FePt$_3$ [P4/mmm], $\mathrm{Mn_{Fe}}$, 1/8 substitution
functional: HISS
DOS within ~0.4 eV of E$_F$: 0.339 states/eV per atom
spin polarisation of the electronic states near the Fermi level: -10.74 %
net spin magnetisation per cell: 5.897 Bohr magnetons
maximum atom-resolved spin moment: 4.560 Bohr magnetons

Au$_4$Ni$_3$ [I4/mmm]
functional: r2SCAN meta-GGA
DOS within ~0.4 eV of E$_F$: 0.860 states/eV per atom
spin polarisation of the electronic states near the Fermi level: -3.42 %
maximum atom-resolved spin moment: 0.745 Bohr magnetons

Al$_4$Cu$_2$Ti [R3m], $\mathrm{Sc_{Ti}}$, 1/4 substitution
functional: r2SCAN meta-GGA
DOS within ~0.4 eV of E$_F$: 0.467 states/eV per atom

MgNi$_2$Sb [Fm-3m], $\mathrm{Pd_{Ni}}$, 1/16 substitution
functional: r2SCAN meta-GGA
DOS within ~0.4 eV of E$_F$: 0.442 states/eV per atom

PdRuV$_6$ [Pm-3]
functional: DFT-LDA
DOS within ~0.4 eV of E$_F$: 0.998 states/eV per atom

CuScY [P4/nmm], neutral $\mathrm{Vac_{Cu}}$, supercell size: 24 atoms
functional: HSE12s
DOS within ~0.4 eV of E$_F$: 0.893 states/eV per atom

Al$_3$Ta$_5$ [Cmmm], $\mathrm{W_{Ta}}$ (site 1 of 3), 1/20 substitution
functional: HSE06 hybrid DFT
DOS within ~0.4 eV of E$_F$: 0.419 states/eV per atom

IrTi$_2$ [I4/mmm]
functional: r2SCAN meta-GGA
DOS within ~0.4 eV of E$_F$: 0.473 states/eV per atom

HfPdAgAl [F-43m]
functional: r2SCAN meta-GGA
DOS within ~0.4 eV of E$_F$: 0.375 states/eV per atom

Ru11Rh3 [P3m1], Cu substituting for Rh (site 2 of 3), 11.1% Cu
functional: HISS
remark: doubtful: the differences between the cells may be largely numerical noise or rounding
DOS within ~0.4 eV of E$_F$: 0.670 states/eV per atom

AuCu$_5$Zn$_2$ [Pbam], $\mathrm{Ag_{Au}}$, 1/4 substitution
functional: HSE06 hybrid DFT
DOS within ~0.4 eV of E$_F$: 0.224 states/eV per atom

Ba$_2$GaTe$_4$ [P2$_1$/m]
functional: r2SCAN+D3(BJ)-ATM
remark: doubtful
DOS within ~0.4 eV of E$_F$: 0.035 states/eV per atom

AuIn$_3$Rh$_2$Y$_3$ [P31m]
functional: r2SCAN meta-GGA
DOS within ~0.4 eV of E$_F$: 0.604 states/eV per atom

GaTl$_2$Zr [Fmmm]
functional: rev-vdW-DF2
DOS within ~0.4 eV of E$_F$: 0.379 states/eV per atom

L12 NbRu3 [Pm-3m], Si substituting for Nb, 25% Si
functional: rSCAN
DOS within ~0.4 eV of E$_F$: 1.014 states/eV per atom

Ca$_2$P$_3$Pd$_2$Pt$_2$ [I-4m2], neutral $\mathrm{Vac_{P}}$ (5-fold site), supercell size: 36 atoms
functional: OFR2
DOS within ~0.4 eV of E$_F$: 0.408 states/eV per atom

silver arsenate [P-43n], $\mathrm{Pt_{Ag}}$, 1/12 substitution
functional: r2SCAN meta-GGA
DOS within ~0.4 eV of E$_F$: 0.057 states/eV per atom

Ca$_2$Ga$_3$SiZn$_4$ [P-4m2], $\mathrm{Ag_{Zn}}$ (site 3 of 3), 1/12 substitution
functional: r2SCAN meta-GGA
remark: doubtful
DOS within ~0.4 eV of E$_F$: 0.287 states/eV per atom

RhV$_8$ [I4/mmm], $\mathrm{Fe_{V}}$ (next to 8 V), 1/24 substitution
functional: HSE06 hybrid DFT
DOS within ~0.4 eV of E$_F$: 0.712 states/eV per atom

Nb5Se4 [I4/m], Gd substituting for Nb (12-fold site), 1 in 15
functional: HSE06 hybrid DFT
DOS within ~0.4 eV of E$_F$: 0.426 states/eV per atom
spin polarisation of the electronic states near the Fermi level: 0.14 %
net spin magnetisation per cell: 7.236 Bohr magnetons
maximum atom-resolved spin moment: 7.084 Bohr magnetons

Mo$_3$Nb$_2$Ta [P4/mmm]
functional: r2SCAN meta-GGA
DOS within ~0.4 eV of E$_F$: 0.714 states/eV per atom

MnNiSn [F-43m]
functional: r2SCAN meta-GGA
DOS within ~0.4 eV of E$_F$: 0.570 states/eV per atom
spin polarisation of the electronic states near the Fermi level: -9.96 %
maximum atom-resolved spin moment: 3.769 Bohr magnetons

ScZrN2 [R-3m], C substituting for N, 1 in 14
functional: DFT (PBEsol)
DOS within ~0.4 eV of E$_F$: 0.221 states/eV per atom

Hf$_3$S$_5$Te$_3$Zr [P3m1], neutral $\mathrm{Te_{S}}$ (site 1 of 5), supercell size: 48 atoms
functional: r2SCAN+D3(BJ)-ATM
DOS within ~0.4 eV of E$_F$: 0.199 states/eV per atom

GeHgTe [P3m1], $\mathrm{Ga_{Hg}}$, 11.1% Ga-doped
functional: r2SCAN meta-GGA
DOS within ~0.4 eV of E$_F$: 0.260 states/eV per atom

CaSiZn [P6$_3$/mmc], $\mathrm{Cu_{Zn}}$, 1/8 substitution
functional: HISS
DOS within ~0.4 eV of E$_F$: 0.129 states/eV per atom

S$_2$SeY$_3$ [P-3m1], $\mathrm{La_{Y}}$ (next to 6 S), 1/12 substitution
functional: DFT (PBEsol)
DOS within ~0.4 eV of E$_F$: 0.474 states/eV per atom

CoGaMn$_2$ [F-43m]
functional: SOGGA
DOS within ~0.4 eV of E$_F$: 1.057 states/eV per atom
spin polarisation of the electronic states near the Fermi level: -26.07 %
maximum atom-resolved spin moment: 3.134 Bohr magnetons

Sr2RuGaN [P4/mmm], neutral Sr vacancy, 30-atom cell
functional: HSE06 hybrid DFT
DOS within ~0.4 eV of E$_F$: 0.395 states/eV per atom

A15 AlMo$_3$ [Pm-3n]
functional: DFT-LDA
DOS within ~0.4 eV of E$_F$: 0.428 states/eV per atom

MoNbS$_2$Se$_2$ [C2/m]
functional: rVV10
DOS within ~0.4 eV of E$_F$: 0.582 states/eV per atom

Al$_3$Zn$_2$ [P-3m1], $\mathrm{Ni_{Al}}$ (next to 6 Al and 6 Zn), 1/21 substitution
functional: DFT (PBEsol)
DOS within ~0.4 eV of E$_F$: 0.405 states/eV per atom